crystal	symmetry	system	method	remark	B<sub>0</sub> [GPa]
Nb<sub>3</sub>Ta<sub>2</sub>Mo<sub>2</sub>	R-3m, No. 166	constrained to the Nb<sub>3</sub>Ru<sub>2</sub>Mo<sub>2</sub> lattice	PBEsol	-	287
Ru<sub>2</sub>Co<sub>2</sub>Ag	I4mm, No. 107	constrained to the Ru<sub>2</sub>Co<sub>2</sub>Cu lattice	r²SCAN	doubtful	296